First-principles data

Ca2Au3AlGe4 (P-4m2, no. 115) by r2SCAN → Ca 3d partial density of states at the Fermi level per eV per Ca atom 0.15, Au 5d partial density of states at the Fermi level per eV per Au atom 0.093, Al 3p partial density of states at the Fermi level per eV per Al atom 0.053, Ge 4s partial density of states at the Fermi level per eV per Ge atom 0.055, Ge 4p partial density of states at the Fermi level per eV per Ge atom 0.30